A neutral yttrium-on-gallium antisite defect in Y2GaSi2 [P4/mbm, #127] (30 atoms/cell) was studied in DFT-PBEsol, where its DOS near E_F (about ±0.4 eV) equals 0.417 states/eV per atom.

RhCu2 [P-3m1] was studied in rev-vdW-DF2, where its DOS near E_F (about ±0.4 eV) equals 0.770 states/eV per atom.

Within SG4, gold incorporated on the platinum sublattice in L11 PtCu (substitution level 1/16) is found to have a DOS near E_F (about ±0.4 eV) of 0.499 states/eV per atom.

Sulfur incorporated on the tellurium sublattice (site 1 of 2) in Sc8Bi3AsTe4 [R-3m, #166] (substitution level 1/8) was studied in DFT (r2SCAN), where its DOS near E_F (about ±0.4 eV) equals 0.535 states/eV per atom.

Within hybrid DFT (HSE06), Ca5AuZn4 [P4/mmm, #123] is found to have a DOS near E_F (about ±0.4 eV) of 0.575 states/eV per atom.

Indium incorporated on the germanium sublattice in Mg3Ge2 [P43212, #96] (substitution level 1/16) was studied in DFT (LDA), where its DOS near E_F (about ±0.4 eV) equals 0.310 states/eV per atom.

Within hybrid DFT (HSE06), W substituting for Bi in Cu2InBi2Se2O4 [I4/mmm] (1 in 8) is found to have a DOS near E_F (about ±0.4 eV) of 0.112 states/eV per atom.

LaLu3Co2Sn5 [Cm, #8] was studied in DFT (r2SCAN), where its DOS near E_F (about ±0.4 eV) equals 0.531 states/eV per atom and its alloy formation enthalpy from the C2/m parent compounds Lu4Co2Sn5 and La4Co2Sn5 equals -3.331 meV atom⁻¹.

Mercury incorporated on the silver sublattice in AgSnBi [F-43m, #216] (substitution level 1/8) was studied in DFT (r2SCAN), where its DOS near E_F (about ±0.4 eV) equals 0.371 states/eV per atom.

Within hybrid DFT (HSE06), a neutral vacant silicon site (3-fold site) in Zr2Ru12Si7 [P-6, #174] (42 atoms/cell) is found to have a DOS near E_F (about ±0.4 eV) of 0.540 states/eV per atom.

Aluminum incorporated on the germanium sublattice in TaNb2Ge2 [P4/mbm, #127] (substitution level 1/12) was studied in DFT (r2SCAN), where its DOS near E_F (about ±0.4 eV) equals 0.488 states/eV per atom.

Within DFT (r2SCAN), the neutral carbon interstitial in NbPt6In [P4/mmm, #123] (32 atoms/cell) is found to have a DOS near E_F (about ±0.4 eV) of 0.573 states/eV per atom.

Within hybrid DFT (HSE06), Mn2Fe5 [P-1, #2] is found to have a DOS near E_F (about ±0.4 eV) of 0.406 states/eV per atom, a spin polarization around the Fermi energy of -48.98 % and a maximum local spin moment of 3.885 Bohr magnetons.

Within DFT-PBEsol, copper incorporated on the manganese sublattice in L21 MnCo2Al (substitution level 1/8) is found to have a DOS near E_F (about ±0.4 eV) of 0.730 states/eV per atom, a spin polarization around the Fermi energy of 40.98 %, a net magnetic moment of the simulation cell (spin only) of 30.36 Bohr magnetons and a maximum local spin moment of 2.681 Bohr magnetons.

Within r2SCAN+SOC, Hf2Pd3Ag [P4mm, #99] is found to have a DOS near E_F (about ±0.4 eV) of 0.371 states/eV per atom.

Within MS0, rhenium incorporated on the tungsten sublattice (site 3 of 3) in Ta6W5Al [C2/m, #12] (substitution level 1/10) is found to have a DOS near E_F (about ±0.4 eV) of 0.592 states/eV per atom.

Within DFT (LDA), TaNb5S8 [Pm] is found to have a DOS near E_F (about ±0.4 eV) of 0.442 states/eV per atom.

Within DFT-PBEsol, gold incorporated on the palladium sublattice (next to 2 In and 10 Pd) in Pd5In [R32, #155] (substitution level 1/20) (remark: doubtful) is found to have a DOS near E_F (about ±0.4 eV) of 0.876 states/eV per atom.

Within DFT-PBEsol, Ti3Ir2NiSi3 [P-62m, #189] is found to have a DOS near E_F (about ±0.4 eV) of 0.678 states/eV per atom, a shear modulus (VRH average) of 78.10 GPa, a Young's modulus E in the Hill approximation of 208.7 GPa, a C11 of 327.9 GPa, a C12 of 202.9 GPa and a C13 of 145.0 GPa.

Within AM05, ordered ScP0.5As0.5 [R-3m, #166] is found to have a DOS near E_F (about ±0.4 eV) of 0.153 states/eV per atom.

A neutral silver-on-platinum antisite defect (next to 4 Pt and 8 Zn) in Pt3AgZn2 [P4/mmm, #123] (24 atoms/cell) was studied in DFT-PBEsol, where its DOS near E_F (about ±0.4 eV) equals 0.285 states/eV per atom.

Within DFT (r2SCAN), tantalum incorporated on the calcium sublattice in Ca2Pd2Si [Fdd2, #43] (substitution level 1/12) is found to have a DOS near E_F (about ±0.4 eV) of 0.471 states/eV per atom.

The neutral krypton interstitial in ordered Ba0.5Ca0.5 [R-3m, #166] (32 atoms/cell) was studied in hybrid DFT (HSE06), where its DOS near E_F (about ±0.4 eV) equals 1.115 states/eV per atom.

Germanium incorporated on the nickel sublattice in Fe2IrCo2NiGa2 [P-4m2, #115] (substitution level 1/4) was studied in DFT (r2SCAN), where its DOS near E_F (about ±0.4 eV) equals 0.480 states/eV per atom, its spin polarization around the Fermi energy equals -38.47 %, its net magnetic moment of the simulation cell (spin only) equals 40.98 Bohr magnetons and its maximum local spin moment equals 3.142 Bohr magnetons.